Calculated properties

amorphous HfO2 with 6.7 OH per nm², reaction Hf(NO3)4 → Hf(NO3)3* + NO3* at a full inhibitor layer of acetic acid (bound by AcOH + OH* → C2H3O2* + H2O; 6.7 per nm²), less one molecule per cell,, 1.19 nm² cell, gas at 10 Pa | transition-state theory on ωB97M-V//r2SCAN+rVV10 (remark: not checked against measurements; an unconfirmed saddle; one patch of a glass that a learned potential made; the product can fall back, so it assumes a further step that takes 1 s; with estimated vibrations) | common logarithm of the net per-site reaction rate in s⁻¹ at 150 °C, competition from other reactions ignored: -8.1 | common logarithm of the net per-site reaction rate in s⁻¹ at 250 °C, competition from other reactions ignored: -7.4 | common logarithm of the net per-site reaction rate in s⁻¹ at 350 °C, competition from other reactions ignored: -8.8